Computed values

## HfO2:(Y,F) in the polar Pca2₁ phase, 3.12% cation-site Y and 1.56% anion-site F, zero stress, single Hf31YO63F SQS, single domain, axis 1 ∥ long axis, axis 3 ∥ P (fluorite reference)
GGA-PBEsol results
remark: not checked against measurements
piezoelectric stress constant e33: -1.31 C/m2
piezoelectric stress constant e31: -1.51 C/m2
piezoelectric stress constant e32: -1.38 C/m2
piezoelectric stress constant e15: -0.23 C/m2
piezoelectric stress constant e24: 0.67 C/m2

## amorphous InZnO_x (In/Zn = 2/1), Zn atom (bonded to 4 O; to 5 O without the defect; 3.98 Å from the defect) at interstitial H (charge -1; as a hydroxyl; nearest metals In at 2.4 Å, In at 2.7 Å, In at 2.7 Å, In at 3.3 Å and In at 3.4 Å)
HSE06 on r2SCAN geometries results
remark: such values missed their lab check; a learned potential made the glass; it may ionize in a larger cell; metals trap two of the electrons, and in HSE06 such forms are almost never as stable as charge +1; the sign means little, as η is near 1
⁶⁷Zn quadrupolar coupling constant C_Q: -31.6 MHz

## reaction Si3H8* → SiH3SiH2* + SiH3* on Si-terminated PtSi(011) (axes b < a < c) precovered with 3.8 CH2CHCH2 per nm², slab area 1.58 × 10⁻¹⁴ cm² per cell
harmonic transition-state theory on RPBE//rev-vdW-DF2 results
remark: the layer rearranges into a higher form than its reference, and a lower one may exist; a lower path, on which other bonds change too, may exist; the reactant is unbound in this method, so this means little
log10 of the forward rate constant in s⁻¹ at 200 °C: -17.6
log10 of the forward rate constant in s⁻¹ at 300 °C: -12.4
log10 of the forward rate constant in s⁻¹ at 400 °C: -8.9

## polar Pca2_1 HfO2(001) slab between the V faces of two VN(111) electrodes shorted together, abrupt monodomain MFM stack, ferroelectric of 8 cation layers, rs-VN strained to its lattice, P with respect to cubic fluorite
r2SCAN+rVV10 results
remark: not checked against measurements
through-thickness electric field in the film (positive along P, negative against it): 2.9 MV/cm